Calculated properties

Calculations on tetragonal ZnCoBaP (P4/nmm) with r2SCAN+rVV10 yield a V/N of 21 Å³ per atom. Calculations on monoclinic IrBa<sub>2</sub>Rb<sub>2</sub>O<sub>6</sub> (C2/m) with r²SCAN yield an electron effective mass along b of 4.7 m_0, an electron effective mass m<sub>e</sub>* at 19° to [101] of 6.2 m_0 and an electron effective mass m<sub>e</sub>* at 16° to [10−1] of 20 m_0. With r²SCAN, we obtain for rhombohedral SnBiCa<sub>2</sub>O<sub>6</sub> (R3) a bulk modulus K of 133 GPa. Calculations on tetragonal Ga<sub>2</sub>ZnRuBa (P4/mmm) with r²SCAN yield a rigidity modulus of 40.4 GPa, a Young's modulus of 103 GPa, a Poisson's ratio σ of 0.28, a density of 6.44 g/cm³, a B of 77.8 GPa and a Ranganathan–Ostoja-Starzewski anisotropy index of 3.8. Calculations on tetragonal InHfSc<sub>6</sub> (P4/mmm) with r²SCAN yield a Sc–Hf nearest-neighbor distance of 3.20 Å, a smallest scandium–scandium separation d<sub>min</sub> of 3.20 Å and a Sc–In nearest-neighbor distance of 3.21 Å. Calculations on cubic Al<sub>4</sub>Au<sub>4</sub>Sr<sub>3</sub> (I-43m) with r²SCAN yield a D(E<sub>F</sub>) with spin-orbit interaction of 0.59 per eV per atom. Calculations on monoclinic Fe<sub>5</sub>O<sub>2</sub>F<sub>8</sub> (P2<sub>1</sub>) with HSE06 yield a calculated energy band gap of 1.4 eV. With r²SCAN, we obtain for FeNi3Pd4 (C2/m) a Ni–Pd nearest-neighbor distance of 2.61 Å and a Fe–Pd nearest-neighbor distance of 2.62 Å. With r²SCAN, we obtain for rhombohedral TiAg<sub>2</sub>I<sub>6</sub>O<sub>18</sub> (R-3) a rigidity modulus of 16.6 GPa, a Young's modulus of 43.1 GPa, a Poisson's ratio σ of 0.30, a density of 5.58 g/cm³, a B of 34.7 GPa and a Ranganathan–Ostoja-Starzewski anisotropy index of 4.4. With HSE06, we obtain for RaBeH4 (Ama2) a calculated E<sub>g</sub> (direct) of 4.79 eV, a calculated energy gap including spin-orbit interaction of 4.69 eV and a calculated lowest direct energy gap with spin–orbit effects of 4.76 eV. Calculations on trigonal Ni<sub>7</sub>Ti<sub>5</sub> (P-3m1) with r²SCAN yield a ħω_p of 2.07 eV, a Fermi velocity v<sub>F</sub> (rms) of 1.63 ×10⁵ m/s, a ρ·λ of 20.9 ×10⁻¹⁶ Ω m², a plasma frequency along the direction where it is lowest of 1.89 eV, a largest principal plasma frequency of 2.15 eV and a resistivity–mean free path product along the best axis of 19.7 ×10⁻¹⁶ Ω m². Calculations on V4WFe5 (P4/mmm) with r²SCAN yield a D(E<sub>F</sub>) with spin-orbit interaction of 0.77 per eV per atom and an atomization energy per atom with SOC of 4.91 eV atom⁻¹. With r²SCAN, we obtain for monoclinic CrUP (P2<sub>1</sub>/m) an avg. Bader charge (U) of 0.86 e, an avg. Bader charge (Cr) of 0.63 e and an avg. Bader charge (P) of -1.49 e. Calculations on tetragonal In<sub>4</sub>CuIr (P4/mmm) with r²SCAN yield a ⟨V<sub>Bader</sub>⟩(Ir) of 25.2 Å³, a ⟨V<sub>Bader</sub>⟩(Cu) of 17.3 Å³ and a ⟨V<sub>Bader</sub>⟩(In) of 21.1 Å³. Calculations on triclinic Bi<sub>4</sub>Sn<sub>3</sub>Ba<sub>2</sub> (P-1) with r2SCAN+rVV10 (remark: metallic, and in good metals electrons carry most of the heat) yield a Pugh ratio (K/G) of 3.36, a P-wave velocity V<sub>P</sub> of 2.55 km/s, a v<sub>t</sub> of 1.18 km/s, a Debye-averaged speed of sound of 1.33 km/s, a Debye temperature (Θ<sub>D</sub>) of 120 K and a minimal lattice thermal conductivity (k<sub>min</sub>) of 0.25 W m-1 K-1. With r²SCAN, we obtain for orthorhombic Rh<sub>2</sub>Ca<sub>3</sub>As<sub>3</sub> (Cmcm) a formation energy of -1.0 eV atom⁻¹. Calculations on monoclinic Pd<sub>8</sub>LaP<sub>2</sub> (C2/m) with r²SCAN yield a La 5d PDOS at E<sub>F</sub> (states/eV/La atom) of 0.36, a La 4f PDOS at E<sub>F</sub> (states/eV/La atom) of 0.049, a Pd 4d PDOS at E<sub>F</sub> (states/eV/Pd atom) of 0.28 and a P 3p PDOS at E<sub>F</sub> (states/eV/P atom) of 0.41. With r²SCAN, we obtain for orthorhombic PtRh<sub>5</sub>Sc<sub>6</sub> (Cmmm) a rigidity modulus of 46.3 GPa, a Young's modulus of 126 GPa, a Poisson's ratio σ of 0.36, a density of 8.10 g/cm³, a B of 150 GPa and a Ranganathan–Ostoja-Starzewski anisotropy index of 0.41. With r²SCAN, we obtain for orthorhombic AlRhRuSc (Pmmm) a bulk modulus K of 180 GPa. With r²SCAN, we obtain for rhombohedral HfMgF<sub>6</sub> (R-3) a calculated E<sub>g</sub> (direct) of 8.52 eV and a calculated energy gap including spin-orbit interaction of 8.47 eV. Calculations on tetragonal GaVIr<sub>2</sub> (I4/mmm) with r²SCAN yield a density of states at the Fermi level of 0.56 per eV per atom. Calculations on LaMgPd2In4 (Amm2) with r²SCAN yield an interband imaginary permittivity ε″ at 0.5 eV of 62, an interband imaginary permittivity ε″ at 0.75 eV of 52, an interband imaginary permittivity ε″ at 1 eV of 44, an interband imaginary permittivity ε″ at 1.25 eV of 36, an interband imaginary permittivity ε″ at 1.5 eV of 28 and an interband imaginary permittivity ε″ at 2 eV of 20. With r2SCAN shifted to the HSE06 gap, we obtain for monoclinic Zn<sub>2</sub>TeF<sub>8</sub> (C2/m) a long-wavelength refractive index of 1.69, an ε<sub>∞</sub> of 2.85, an index of refraction n for 589 nm light of 1.72, a double refraction at long wavelengths of 0.045, an optical anisotropy Δn (589 nm) of 0.039 and a ν<sub>d</sub> of 28. Calculations on rhombohedral MoZr<sub>4</sub>C<sub>5</sub> (R-3m) with r²SCAN yield a rigidity modulus of 179 GPa, a Young's modulus of 434 GPa, a Poisson's ratio σ of 0.21, a density of 6.96 g/cm³, a B of 252 GPa and a Ranganathan–Ostoja-Starzewski anisotropy index of 0.04. With r²SCAN, we obtain for triclinic Al<sub>2</sub>Au<sub>8</sub>Mn (P-1) a formation energy of -0.2 eV atom⁻¹. Calculations on monoclinic MoW<sub>2</sub>YO<sub>8</sub> (P2/c) with r2SCAN+U shifted to the HSE06 gap yield an index of refraction at 589 nm along a principal axis tilted 49° from a of 2.35, a RI at 589 nm (along b) of 2.41 and a refractive index at 23° from [001] at a wavelength of 589 nm of 2.64. Calculations on Sr2GaNbO6 (Fm-3m) with r²SCAN yield a bulk modulus K of 180 GPa. Calculations on tetragonal C<sub>17</sub>H<sub>12</sub>F<sub>12</sub>N<sub>12</sub> (I-4) with r2SCAN+rVV10 shifted to the HSE06 gap yield an ordinary-ray index of refraction at a wavelength of 589 nm of 1.65 and a refractive index n<sub>c</sub> at 589 nm of 1.57. With r2SCAN+U, we obtain for monoclinic UKGeO<sub>5</sub> (C2/c) a magnetization M of 0.0 μB per atom. With r²SCAN, we obtain for orthorhombic Al<sub>3</sub>Au<sub>4</sub>Y<sub>2</sub> (Cmce) a D(E<sub>F</sub>) with spin-orbit interaction of 0.34 per eV per atom. Calculations on tetragonal PdRuSr<sub>2</sub>N (P4/mmm) with r²SCAN yield an interband imaginary permittivity ε″ at 3 eV of 5.9 and an interband imaginary permittivity ε″ at 5 eV of 2.9. Calculations on Sn3Se3S (Cmcm) with r2SCAN+rVV10 yield a D(E<sub>F</sub>) with spin-orbit interaction of 0.43 per eV per atom.